Within PBEsol on r²SCAN+rVV10 geometries, a substrate-free HfO2 film 10 cation layers thick, cut parallel to the (112) plane of the tetragonal P42/nmc crystal (clean slab, indexed to a 3.6 × 3.6 × 5.2 Å bulk cell) (remark: not checked against measurements) is found to have an energy of the crystal that it was cut from relative to the bulk monoclinic (P21/c) phase of 134.8 meV per cation.

Within PBEsol on r²SCAN+rVV10 geometries, a free-standing (111) film of 5 cation layers cut from polar orthorhombic (Pca21) ZrO2 (polar axis c, with 4 HF taken up on each face per 46 Å² cell) (remark: not checked against measurements) is found to have an energy of the crystal that it was cut from relative to the bulk monoclinic (P21/c) phase of 52.3 meV per cation.

a free-standing (011) film of 10 cation layers cut from polar orthorhombic (Pca21) Hf0.5Zr0.5O2 (polar axis c, Hf and Zr in alternate planes, bare) was studied in r²SCAN on r²SCAN+rVV10 geometries (remark: not checked against measurements), where its energy of the crystal that it was cut from relative to the bulk monoclinic (P21/c) phase equals 54.6 meV per cation.